## Zr2RuO6 in Pmn21
DFT-r2SCAN results
V/N: 12.0 Å3/atom

## tetragonal In$_{4}$O$_{5}$W in #79
DFT-r2SCAN results
V/N: 16.6 Å3/atom

## tetragonal NdTa$_{2}$Zr$_{3}$ in #129
DFT-r2SCAN results
V/N: 23.2 Å3/atom

## ZnScO in R-3
DFT-r2SCAN results
V/N: 14.0 Å3/atom

## hexagonal Cu$_{4}$Mn$_{3}$Si in #187
DFT-r2SCAN results
V/N: 12.6 Å3/atom

## ZrTiVMnGe2 in Pmc21
DFT-r2SCAN results
V/N: 16.2 Å3/atom

## tetragonal As$_{4}$Ba$_{3}$CuLa in #123
DFT-r2SCAN results
V/N: 32.7 Å3/atom

## CoCu7 in Fm-3m
DFT-r2SCAN results
V/N: 11.5 Å3/atom

## orthorhombic BC$_{2}$V$_{3}$ in #63, non-spin-polarized
DFT-r2SCAN results
V/N: 9.3 Å3/atom

## trigonal CeO$_{6}$Si$_{2}$ in #162
DFT-r2SCAN results
V/N: 10.4 Å3/atom

## SiSe in P-1
r²SCAN+rVV10 results
V/N: 23.7 Å3/atom

## BiScTe3 in P63mc
r²SCAN+rVV10 results
V/N: 32.6 Å3/atom